Computed values

Within HSE06, LaSc₃As₄S₄ [Pm, monoclinic] is found to have an average of the 7 shortest interatomic distances from the S site of 2.961 Å.